compound	space group	system	functional	remark	result	measured
HfNi2Si2	I4/mmm	+0.5% uniaxial strain along [110]	PBEsol	-	calculated band gap 0.00 eV	-
triclinic CsSe₃	#2	-	EV93	-	average electron effective mass 1.19 m_0	-
Hf2IrPdSi2	P21/c	-	PBEsol	-	formation energy -1.07 eV per atom	-
tetragonal Y₂BiO₂	#139	-	PBEsol	-	formation energy -2.77 eV per atom	-
rhombohedral Ag₃Mn₃VS₈	#166	-0.75% biaxial strain in the (0001) plane	BEEF-vdW	-	net magnetic moment μ 0.80 μB per atom	-
tetragonal CrAu₂Ni	#119	-1.2% uniaxial strain along [110]	PBEsol	-	net magnetic moment μ 0.00 μB per atom	-
tetragonal GdVO₄	#141	+1.5% biaxial strain in the (100) plane	PBEsol	-	lattice constant c 6.394 Å; theoretical density 5.434 g/cm^3; mean distance to the closest neighbouring atom 1.817 Å; minimum first-shell distance around Gd 2.315 Å; longest Gd–neighbour distance in the first coordination sphere 2.489 Å; strain perpendicular to the (100) plane -0.809 %	unstrained GdVO4 (I41/amd): density = 5.47 g/cm³ (single crystal); unstrained GdVO4 (ZrSiO4 type, I41/amd): a = 7.18, c = 6.3 Å
Mn2Co3Sn	P-3m1	on the lattice of Mn2Co3Ge	rMS-RPBEl	-	DOS within ~0.2 eV of E_F 0.311 states/eV per atom; degree of spin polarisation around E_F 96.12 %; largest atomic spin magnetic moment 3.031 μ_B	-
orthorhombic Al₂TaC₂	#71	-	PET-OMAD-S (machine-learned potential)	-	formation energy 0.07 eV per atom	-
Co6BGa2	P-62m	spins ferromagnetic	PBEsol	-	calculated band gap 0.00 eV	-
Rb2TaNbO6	Imm2	-	AM05	doubtful	directional harmonic mean hole mass ⟨1/m_h*⟩⁻¹ 1.645 m_0	-
orthorhombic Cd₅HgSTe₅	#25	-	Stillinger-Weber (force field)	-	V/N 32.3 Å³/atom	-
orthorhombic TiNb₆Al	#38	-	MACE-MPA-0 (machine-learned potential)	-	formation energy -0.09 eV per atom	-
tetragonal Ti₄TaCu₅	#123	-	PET-OMat-S (machine-learned potential)	-	B_0 129 GPa	-
monoclinic WTa₂Al₈	#12	-1% uniaxial strain along [001]	PBEsol	-	calculated band gap 0.00 eV	-
orthorhombic Na₂PbI₄	#74	-	PBEsol	-	isotropic aggregate V_S 1.407 km s⁻¹; elastic Debye temperature θ_D 139.9 K	-